DFT results

1. ordered In0.5Al0.5N [P3m1, trigonal], +1.5% strain along [0001], no Poisson relaxation: LAK theoretical direct band gap 1.484 eV; vs experiment: In0.5Al0.5N (alloy, wurtzite, P63mc): optical gap 2.56 eV (film, sputtered on sapphire, degenerate n-type 10^20-10^21 cm-3, Burstein-Moss shifted)
2. ordered Ba0.25Sr0.75O [Pm-3m, cubic], biaxial ε_∥ = +2%, (001) plane: optB88-vdW elastic strain energy 7.946 meV/atom, avg. in-plane stress (+ = tension) 3.291 GPa
3. AgZn2AlO4 [I-42m]: PET-OMat-S (machine-learned potential) elastic constant C44 43.42 GPa, polycrystalline Poisson's ratio ν (Hill average) 0.374, v_L (polycrystal) 5.528 km/s, S-wave velocity of the polycrystalline material 2.483 km/s, elastic-constant Debye temperature T_D 358.0 K
4. HgPbSSe [P3m1, trigonal]: LDA CBM effective mass 0.17 m₀
5. RuNiLaGe2 [I-4m2, tetragonal]: HSE12s K_0 124 GPa
6. NaAuF2 [P63/mmc], on the lattice of NaAgF2: PBEsol power reflection coefficient at 589 nm 15.63 %, index of refraction at 589 nm 2.231, extinction coefficient at 589 nm 0.371, index of refraction at 193 nm 1.642, extinction coefficient at 193 nm 0.789
7. SnV5 [Cmmm, orthorhombic]: r²SCAN cell volume per atom 14.4 A^3/atom
8. BaAl2SiSn [P3m1, trigonal]: PBEsol ρλ figure of merit for c-axis transport 114.5 10⁻¹⁶ Ω m²